First-principles data

1. Al2O3 on (001) germanium, added N atom (bonded to 3 Ge at 1.89 to 2.01 Å; 1.1 Å into the Ge from the interface) at a Ge dangling bond (backed by three Ge) with N in place of the Ge (charge 0; 1.1 Å into the Ge from the interface) in a stack: HSE06 (remark: one small model of the interface) q_IAO(N) in the ground state -0.83 e
2. Al2O3-on-GaN heterostructure with (0001) substrate orientation, N atom (bonded to 3 Ga at 1.92 to 1.93 Å; 2.2 Å from the defect's centre; 6.1 Å into the GaN from the interface at the N face (000-1) of GaN) (the lower in binding energy of 2 such) at a Ga vacancy (charge -1; spin moment 2 μB; 6.1 Å into the GaN from the interface at the Ga face (0001) of GaN) in a stack: HSE06 (remark: one small model of the interface; the glass has partly ordered) q_IAO(N) in the ground state -0.58 e
3. Al2O3-on-Al0.25Ga0.75N heterostructure with (0001) substrate orientation, N atom (bonded to 2 Al at 1.93 to 2.10 Å and 2 Ga at 1.93 to 1.96 Å; 3.2 Å from the defect's centre; 0.8 Å into the Al0.25Ga0.75N from the interface at the N face (000-1) of Al0.25Ga0.75N) at an N dangling bond (backed by three Al) (charge -1; 1.3 Å into the Al0.25Ga0.75N from the interface at the N face (000-1) of Al0.25Ga0.75N) in a stack: HSE06 (remark: one small model of the interface; the glass has partly ordered) q_IAO(N) in the ground state -0.92 e
4. amorphous Al2O3 on amorphous InGaZn4O7, added N atom (bonded to 1 O at 1.54 Å and 3 Al at 1.89 to 1.96 Å; 5.3 Å into the amorphous Al2O3 from the interface) at an O vacancy with added N (charge +1; 5.3 Å into the amorphous Al2O3 from the interface) in a stack: HSE06 (remark: one small model of the interface) q_IAO(N) in the ground state -0.67 e
5. Si3N4 capped with SiO2, N atom (bonded to 3 Si at 1.66 to 1.80 Å; 2.6 Å from the defect's centre; 4.0 Å into the amorphous Si3N4 from the interface) at interstitial O (charge -2; 3.2 Å into the amorphous Si3N4 from the interface) in a stack: HSE06 (remark: one small model of the interface; not converged with the cell's size) q_IAO(N) in the ground state -1.09 e